DFT results

* IrAl (Pm-3m), freestanding NW (wire axis ∥ [100], D = 2.44 nm), 104 atoms per repeat, as Al52Ir52: DFT (r2SCAN) average bond length change upon relaxation from the ideal cut -0.3 %, maximum internuclear distance across the wire 23.8 Å
* cobalt metal (P6_3/mmc), freestanding NW (wire axis ∥ [10-10], D = 1.19 nm), 46 atoms per repeat: DFT (PBEsol) average bond length change upon relaxation from the ideal cut -1.2 %, maximum internuclear distance across the wire 11.4 Å